rhombohedral ZrCr4N5 in R-3m, #166; r²SCAN; elastic shear modulus: 176 GPa; modulus of elasticity: 431 GPa